Calculated properties

diamond cubic silicon, complex of Fe in an interstitial position and a substitutional Zn impurity (Fe(i)–Zn(Si)), charge -1, spin 3/2, about C3v symmetry, nucleus: Fe with 1 Zn at 2.46 Å and 9 Si at 2.46 to 2.81 Å, part of the defect and with the most spin; r2SCAN on HSE06 geometries; net spin on the atom (in its Voronoi cell) 2.642 electrons